Computed values

Calculations on the Ca_Al–N_O complex in corundum (Al2O3) (charge -1, spin 1/2, about C1 symmetry, nucleus: Ca with 5 O at 2.07 to 2.29 Å and 1 N at 2.31 Å, part of the defect, 2.31 Å from the atom with the most spin) with r2SCAN on HSE06 geometries yield a CQ(⁴³Ca) of -4.44 MHz and a net spin within the atom's Voronoi cell of 0.028 electrons.